According to EAM (force field), the (10-10) surface of WPt3 in P63/mmc (9.5 Å film) (remark: doubtful: this method may have relaxed the cell to another structure than the given one) has a surface energy of 1.92 J/m2.
At the LDA level, the (11-20) hexagonal Mg3Ga surface in #187 (d_slab = 6.4 Å) shows a density of states within about 0.2 eV of the Fermi level of 0.416 states/eV per atom.
At the LDA level, Nb replacing Ta in cubic TaRu3B in #221 (on 1 of 8 sublattice sites) shows a density of states within about 0.4 eV of the Fermi level of 0.321 states/eV per atom.
According to r²SCAN+SOC, the (110) tetragonal Pt3Cu surface in #123 (d_slab = 3.9 Å) (remark: doubtful: it includes the strain energy of another functional's geometry) has a surface energy of 2.10 J/m2.
At the GGA-PBEsol level, a neutral Pt antisite on the Ni site (site 2 of 2) in hexagonal CoPtNi6 in #187 (24-atom simulation cell, with respect to the elemental phases) shows a formation energy of 0.06 eV.
According to HSE, a neutral H interstitial in TiIrGe in Pnma (24-atom cell, from the pure elements) (remark: doubtful: it includes the strain energy of another functional's geometry) has a formation energy of 0.24 eV.
According to r²SCAN, Fe replacing Cr in rhombohedral Ba3Cr2O8 in #166 (on 1 of 4 sublattice sites) has a density of states within about 0.4 eV of the Fermi level of 0.320 states/eV per atom, a spin polarisation near the Fermi level of 99.86 %, a net spin moment of the cell of 6.001 μB and a largest spin moment on one atom of 2.932 μB.
According to HSE, the (101) surface of Ti5GaSb2 in I4/mcm (6.9 Å film) has a theoretical band gap of 0.00 eV.
According to PBEsol+DMFT, Zr2PtNi2 in P4/mbm has a largest lasting moment of a d shell in the paramagnet of 0.028 μB, a largest instantaneous moment of a d shell of 1.029 μB and a mass enhancement of the quasiparticles of 1.073.
At the MACE-MPA-0 (machine-learned potential) level, a neutral vacant N site (site 3 of 5) in rhombohedral ordered Ga0.4Al0.6N in #160 (40-atom simulation cell, with respect to the elemental phases) shows a formation energy of 3.61 eV.
At the GGA-PBEsol level, the (010) orthorhombic WCrO4 surface in #65 (d_slab = 13.4 Å) (remark: not the ground state; doubtful) shows a spin polarisation near the Fermi level of 2.83 %.
According to r²SCAN+rVV10, a two-dimensional (2D) nanosheet of hexagonal WTe2 in #187 (1 monolayer) has a mean distance to the nearest neighbour of 2.721 Å, a height between the outermost atoms of 3.596 Å and a lattice constant a of 3.538 Å.